Calculated properties

We ran RPA on orthorhombic CaH2 (structure from r2SCAN relaxation) and found that its cohesive energy is 2.71 eV per atom. Experimentally, it has a cohesive energy of 2.75 eV per atom.
When Ba2B6O9(OH)4 (P21) is calculated with r2SCAN meta-GGA, the cohesive energy is 5.94 eV per atom.
When Ni2NbSn (Fm-3m) is calculated with r2SCAN meta-GGA, the cohesive energy is 4.95 eV per atom.
We ran r2SCAN+rVV10 on Ba2TiO4 (P21/c) and found that its cohesive energy is 6.31 eV per atom.
We ran r2SCAN+rVV10 on chalcopyrite ZnSnAs2 (I-42d) and found that its cohesive energy is 3.07 eV per atom.
When Cu2MnIn (Fm-3m) is calculated with r2SCAN meta-GGA, the cohesive energy is 3.41 eV per atom.
We ran r2SCAN meta-GGA on CaCu5-type LaNi5 (P6/mmm) and found that its cohesive energy is 4.77 eV per atom.
When spinel HgCr2Se4 is calculated with r2SCAN+rVV10, the cohesive energy is 3.42 eV per atom.
When BaSO4 (Pnma) is calculated with r2SCAN+rVV10, the cohesive energy is 5.30 eV per atom. When it is measured, the cohesive energy is 2929 kJ/mol, or 5.06 eV per atom (298.15 K, enthalpy of atomisation at 298 K).
We ran r2SCAN+rVV10 on FeAl2O4 spinel and found that its cohesive energy is 6.17 eV per atom.
We ran AFQMC on B1 CsF (structure from r2SCAN relaxation) and found that its cohesive energy is 3.72 eV per atom. Measurements on it find a cohesive energy of 164.5 kcal/mol, or 3.567 eV per atom.
When AuSe (C2/m) (on the r2SCAN structure) is calculated with AFQMC, the cohesive energy is 3.10 eV per atom.
We ran RPA on linnaeite (Co3S4) (structure from r2SCAN relaxation) and found that its cohesive energy is 3.85 eV per atom.
When NaCl-type LaS is calculated with r2SCAN meta-GGA, the cohesive energy is 5.87 eV per atom. Measurements on it find a cohesive energy of 281 kcal/mol (298 K).
We ran r2SCAN meta-GGA on Hf3Si2 (P4/mbm) and found that its cohesive energy is 6.57 eV per atom.
When celestine (SrSO4) (Pnma) (structure from r2SCAN relaxation) is calculated with RPA, the cohesive energy is 4.77 eV per atom.
We ran r2SCAN meta-GGA on Li2B4O7 (I41cd) and found that its cohesive energy is 6.27 eV per atom.
When wurtzite CdSe (P63mc) is calculated with r2SCAN meta-GGA, the cohesive energy is 2.57 eV per atom. As measured, it has a cohesive energy of 484 kJ/mol (heats of formation).
When Au2HfAl (Fm-3m) (structure from r2SCAN relaxation) is calculated with RPA, the cohesive energy is 4.51 eV per atom.
When zircon-type YCrO4 is calculated with r2SCAN meta-GGA, the cohesive energy is 5.98 eV per atom.
When Bi2ZnB2O7 (Pba2) is calculated with r2SCAN meta-GGA, the cohesive energy is 5.13 eV per atom.
When γ-CuTi-type ZrAg is calculated with r2SCAN+rVV10, the cohesive energy is 4.70 eV per atom.
When M'-YTaO4 (P2/c) is calculated with r2SCAN+rVV10, the cohesive energy is 7.63 eV per atom.
When L21 Cu2NiSn is calculated with r2SCAN+rVV10, the cohesive energy is 4.11 eV per atom.
When pyrite-type RuS2 is calculated with r2SCAN+rVV10, the cohesive energy is 5.02 eV per atom. As measured, it has a cohesive energy of 4.88 eV per atom.
We ran r2SCAN meta-GGA on K2Si2O5 (Cc) and found that its cohesive energy is 5.54 eV per atom.
When alpha-SrSiO3 (structure from r2SCAN relaxation) is calculated with diffusion Monte Carlo, the cohesive energy is 6.28 eV per atom.
We ran r2SCAN+rVV10 on K2EuSiSe5 (P21/c) and found that its cohesive energy is 3.79 eV per atom.
When spinel MnFe2O4 is calculated with r2SCAN+rVV10, the cohesive energy is 5.36 eV per atom.
When alpha-MnSO4 is calculated with r2SCAN+rVV10, the cohesive energy is 4.76 eV per atom.
We ran r2SCAN meta-GGA on K3Ta2AsS11 (Cc) and found that its cohesive energy is 4.13 eV per atom.
When iseite (Mn2Mo3O8) is calculated with r2SCAN+rVV10, the cohesive energy is 5.81 eV per atom.